Computed values

crystal, space group, system, method, result
HfZr2B6, #162, "neutral B vacancy (VB), 27-atom supercell", r²SCAN, density of electronic states g(E) within roughly 0.4 eV on either side of the Fermi level 0.184 states/eV per atom
UCu2As2, #164, "P substituting for As (PAs), site fraction 1/18", r²SCAN, density of electronic states g(E) within roughly 0.4 eV on either side of the Fermi level 0.556 states/eV per atom; spin polarization P close to the Fermi level 60.67 %; net μ_spin per cell 18.54 μB; maximum site-projected spin moment 2.078 μB